formula; symmetry; system; theory; remark; result
hafnium triselenide (HfSe₃); P2₁/m, #11; -3% biaxial strain in the (001) plane, other dimensions held; r2SCAN+D3(BJ); doubtful: the smearing may have much effect on the result; "reflectivity R(λ = 589 nm) 34.53 %; refractive index at a wavelength of 589 nm 3.365; k (589 nm) 1.226"
vanadium molybdenum oxide V₂MoO₈; C2/m, #12; -; GGA-PBEsol; -; formation energy -2.18 eV per atom
NbWCr2; Fm-3m; -; RPA@r2SCAN; -; formation energy 0.01 eV per atom
Hg₂Mg₄S₃Se₃; P3m1, #156; -; r2SCANh; -; calculated direct band gap 1.801 eV